{"compound": "4H-SiC", "system": "W substitutional on Si, 4H polytype, charge +1, spin 1/2, on the quasi-cubic site of Si, about Cs symmetry, nucleus: W with 4 C at 1.98 to 2.01 Å, part of the defect and with the most spin", "method": "HSE06 hybrid DFT", "net spin within the atom's Voronoi cell [electrons]": 0.706, "N_s↑ − N_s↓ in the atom's PAW sphere [electrons]": 0.059, "d-orbital spin population in the atom's PAW sphere [electrons]": 0.657, "f-projected spin magnetization within the atom's PAW sphere [electrons]": -0.001}
{"compound": "monoclinic HfO2", "system": "O–Si defect pair (O_i–Si_Hf), charge +1, spin 1/2, about C1 symmetry, nucleus: Hf with 7 O at 2.05 to 2.21 Å, 2.98 Å from the atom with the most spin", "method": "PBEsol on HSE06 geometries", "net spin within the atom's Voronoi cell [electrons]": 0.002}
{"compound": "β-Si3N4", "space_group": "P6_3/m, #176", "system": "P–O defect pair (P_Si–O_N), charge +1, spin 1/2, on the N site with 3 Si at a mean 1.73 Å, about Cs symmetry, nucleus: P with 3 N at 1.65 to 1.66 Å, part of the defect and with the most spin", "method": "PBEsol on HSE06 geometries", "remark": "this charge is never the stable one", "net spin within the atom's Voronoi cell [electrons]": 0.494}
{"compound": "Si", "system": "Zn–Ge defect pair (Zn_Si–Ge_Si), charge 0, spin 1, about Cs symmetry, nucleus: Si with 4 Si at 2.36 Å, 3.83 Å from the atom with the most spin, mean of 2 alike", "method": "PBEsol on HSE06 geometries", "remark": "the ground state is unsure", "net spin within the atom's Voronoi cell [electrons]": 0.031}
{"compound": "α-quartz SiO2", "space_group": "P3_221, #154", "system": "C–C defect pair (C_O–C_O), charge -1, spin 1/2, about C1 symmetry, nucleus: Si with 3 O at 1.63 to 1.66 Å and 1 C at 1.80 Å, 2.83 Å from the atom with the most spin", "method": "HSE06 hybrid DFT", "net spin within the atom's Voronoi cell [electrons]": 0.037, "N_s↑ − N_s↓ in the atom's PAW sphere [electrons]": -0.003, "site-projected net spin of p character (PAW sphere) [electrons]": 0.004, "d-orbital spin population in the atom's PAW sphere [electrons]": 0.011}
{"compound": "sinoite (Si2N2O)", "system": "vacancy–C defect pair (V_O–C_N), charge +2, spin 1/2, about C1 symmetry, nucleus: Si with 1 O at 1.62 Å, 2 N at 1.72 Å and 1 C at 1.81 Å, 1.81 Å from the atom with the most spin", "method": "HSE06 hybrid DFT", "net spin within the atom's Voronoi cell [electrons]": 0.014, "N_s↑ − N_s↓ in the atom's PAW sphere [electrons]": -0.004, "site-projected net spin of p character (PAW sphere) [electrons]": -0.006, "d-orbital spin population in the atom's PAW sphere [electrons]": 0.008}